adsorbed Mo(CO)₂ on Si-terminated tetragonal MoSi₂(112) | rev-vdW-DF2 | smallest bond length between Mo of the adsorbate and Si of the surface 2.49 Å | shortest molybdenum-molybdenum bond from adsorbate to surface 3.28 Å | intra-adsorbate Mo–C bond length 2.02 Å | intra-adsorbate C–O bond length 1.16 Å